rhombohedral Bi2LiKO6 (space group R32) was studied in PBEsol, where its ΔHf equals -1.09 eV/atom.

tetragonal PtMn (space group P4/mmm) was studied in PBE (remark: doubtful: it includes the strain energy of another functional's geometry), where its ΔHf equals -0.49 eV/atom.

hexagonal PtFeSb (space group P-62m) was studied in AM05 (remark: doubtful: it includes the strain energy of another functional's geometry), where its ΔHf equals 0.22 eV/atom.

Within PBE, tetragonal NiPdPtCo (space group P4mm) is found to have a ΔHf of -0.03 eV/atom.

h-MgO (space group P63/mmc) (started as wurtzite) was studied in SevenNet-l3i5 (machine-learned potential), where its ΔHf equals -2.66 eV/atom. In experiments on MgO (periclase, Fm-3m), the formation enthalpy is -601.7 kJ/mol, or -3.1181 eV/atom (298 K, coarse crystals).

Within LDA, trigonal ScLaO3 (space group P3m1) is found to have a ΔHf of -3.63 eV/atom.

Within rVV10, ScGe2SbSe5 (space group P3m1) is found to have a ΔHf of -0.64 eV/atom.

cubic FeRu (space group Pm-3m) was studied in PBEsol, where its ΔHf equals 0.21 eV/atom.

Within PBEsol, hexagonal SnIn2CdO6 (space group P-6m2) is found to have a ΔHf of -1.34 eV/atom.

ScZn5 (space group P6/mmm) was studied in MACE-MPA-0 (machine-learned potential), where its ΔHf equals -0.21 eV/atom.

Within PBE, tetragonal Ni2RbAs2 (space group I4/mmm) is found to have a ΔHf of -0.38 eV/atom.

trigonal Sc8Se3Te (space group P3m1) was studied in LDA, where its ΔHf equals -0.98 eV/atom.

Within MACE-MPA-0 (machine-learned potential), hexagonal Bi2In2YAs (space group P-6m2) (remark: doubtful: it includes the strain energy of another functional's geometry) is found to have a ΔHf of -0.22 eV/atom.

tetragonal TiCa2SbO6 (space group P4/mmm) was studied in PBE, where its ΔHf equals -2.46 eV/atom.

Within LDA, monoclinic Ga8Se5S3 (space group Pm) (remark: doubtful: it includes the strain energy of another functional's geometry) is found to have a ΔHf of -0.65 eV/atom.

Within PET-OMAD-S+D3(BJ) (machine-learned potential), monoclinic In6Te2Se3S (space group Cm) is found to have a ΔHf of -0.36 eV/atom.